At the mBJ level, tetragonal CsCuGeSe₃ (space group P4cc) shows a calculated E_g (mBJ) of 1.43 eV.